Simulation summary

When ordered ZnS0.6Te0.4 in R3m is calculated with Stillinger-Weber (force field), the shear modulus (Hill average) is 35.89 GPa, the Young's modulus (Hill average) is 96.61 GPa, the elastic constant C11 is 188.8 GPa, the elastic constant C12 is 94.71 GPa, the elastic constant C13 is 68.45 GPa and the elastic constant C33 is 127.6 GPa.
We ran MACE-MPA-0 (machine-learned potential) on Ba4Se3O in Pm-3m and found that its shear modulus (Hill average) is 24.91 GPa, its Young's modulus (Hill average) is 62.29 GPa, its elastic constant C11 is 86.50 GPa, its elastic constant C12 is 19.12 GPa, its elastic constant C44 is 20.32 GPa and its Poisson's ratio (Hill average) is 0.250.
When LiScO2 in R-3m is calculated with MACE-MPA-0 (machine-learned potential), the shear modulus (Hill average) is 66.31 GPa, the Young's modulus (Hill average) is 165.8 GPa, the highest zone-centre vibration of the computed cell is 538.0 cm⁻¹, the Poisson's ratio (Hill average) is 0.250, the longitudinal speed of sound in a polycrystal is 7.727 km/s and the transverse speed of sound in a polycrystal is 4.459 km/s.
We ran PET-OMat-S (machine-learned potential) on Pt3CoNi8 in Pmmm and found that its shear modulus (Hill average) is 92.18 GPa and its Young's modulus (Hill average) is 239.8 GPa.
When Cu2GaAlO4 in P-3m1 is calculated with PBE, the shear modulus (Hill average) is 67.87 GPa, the Young's modulus (Hill average) is 178.1 GPa, the elastic constant C11 is 249.4 GPa, the elastic constant C12 is 76.26 GPa and the elastic constant C13 is 88.13 GPa.
We ran PET-OMat-S (machine-learned potential) on ScMn2Sb2 in P-3m1 and found that its shear modulus (Hill average) is 15.28 GPa, its Young's modulus (Hill average) is 40.32 GPa, its elastic constant C11 is 69.92 GPa, its elastic constant C12 is 24.80 GPa, its elastic constant C13 is 21.23 GPa and its elastic constant C33 is 61.26 GPa.
When Sr2VTaO6 in P4/mmm is calculated with PET-OMat-S (machine-learned potential), the shear modulus (Hill average) is 77.48 GPa, the Young's modulus (Hill average) is 198.9 GPa, the elastic constant C11 is 259.8 GPa, the elastic constant C12 is 106.0 GPa, the elastic constant C13 is 80.71 GPa and the elastic constant C33 is 327.0 GPa.
We ran MACE-MPA-0 (machine-learned potential) on ordered NiSi0.25Ge0.75 in I4mm and found that its shear modulus (Hill average) is 42.84 GPa, its Young's modulus (Hill average) is 116.7 GPa, its elastic constant C11 is 217.7 GPa, its elastic constant C12 is 72.07 GPa, its elastic constant C13 is 98.31 GPa and its elastic constant C33 is 336.8 GPa.